First-principles data

transition-state theory on optB88-vdW//r2SCAN+rVV10 (no better than guessing on published processes) predicts that the initial uptake of Mo(CO)6 with no inhibitor on bare cubic TaN(100), distorted versus amorphous SiO2 with 4.1 OH per nm² (gas-phase precursor at a pressure of 10 Pa) (remark: r2SCAN+rVV10 missed its lab check on sticking probabilities; first steps on ideal surfaces, not a film's selectivity; one patch of a glass that a learned potential made; the slab has a lower form; this approach missed its lab check on selectivity; uptake on TaN(100) may be too high) has a log₁₀ of the uptake selectivity ratio, TaN(100) over SiO2, at 150 °C of 7.1, a log₁₀ of the uptake selectivity ratio, TaN(100) over SiO2, at 250 °C of 6.6 and a log₁₀ of the uptake selectivity ratio, TaN(100) over SiO2, at 350 °C of 6.2.